Calculated properties

r2SCAN + spin-orbit coupling run on cesium hexachloropalladate (Fm3̄m, no. 225) finished: r2SCAN gap with the coupling = 1.51 eV
r²SCAN run on ScHfNb₂C₄ (R3m, no. 160) finished: reflectance (450 nm) = 38 %, reflectance (550 nm) = 44 %, reflectance (633 nm) = 45 %, reflectance (650 nm) = 46 %
r²SCAN run on Zr₅RhCu₄ (P4/mmm, no. 123) finished: resistivity times mean free path along worst axis = 94.5 ×10⁻¹⁶ Ω m²
r²SCAN run on V4Cr3 (Cm) finished: states at the Fermi level per eV per atom of its element (V 3d) = 1.12, states at the Fermi level per eV per atom of its element (Cr 3d) = 0.62
r2SCAN+rVV10 run on Rb₂HgSeBr₆ (I4/mmm, no. 139) finished: electron mass (in the ab plane) = 0.89 m_e, electron mass (along c) = 0.15 m_e
r²SCAN run on Ag₅Bi₂F₁₂ (C2/m, no. 12) finished: effective density of valence states at 300 K = 4.3e+20 per cm³, distance to the next valence band of its spin = 0.13 eV, distance to the valence top of the other spin = 0.12 eV
r2SCAN+rVV10 run on C₁₃H₁₃F₃O₂ (P1̄, no. 2) finished: elastic constant (C24) = -4.0 GPa, elastic constant (C25) = 0.3 GPa, elastic constant (C26) = 1.5 GPa, elastic constant (C34) = -2.0 GPa, elastic constant (C35) = 0.0 GPa, elastic constant (C36) = -0.9 GPa
r2SCAN+rVV10 run on PtRhSe₄ (P2/m, no. 10) finished: resistivity times mean free path along worst axis = 33.5 ×10⁻¹⁶ Ω m²
r2SCAN+U run on Ni₄Pd₂O₉ (P3̄c1, no. 165) finished: mean Bader basin volume (Ni) = 8.0 Å³, mean Bader basin volume (Pd) = 11.0 Å³, mean Bader basin volume (O) = 10.5 Å³
r²SCAN run on SrZnF4 (P21/c) finished: electron mass (along b) = 0.54 m_e, electron mass (at 2° from the normal to the ab plane) = 0.55 m_e, electron mass (at 2° from a) = 0.58 m_e
r²SCAN run on TaNiIr (P6₃/mmc, no. 194) finished: shear modulus = 108 GPa, Young's modulus = 288 GPa, Poisson ratio = 0.33, density = 17.1 g/cm³, hydrostatic bulk modulus = 290 GPa, universal anisotropy index = 0.73
r²SCAN run on Li4SrBi2 (R-3m) finished: nearest neighbours (Li–Bi) = 2.79 Å, nearest neighbours (Li–Sr) = 3.52 Å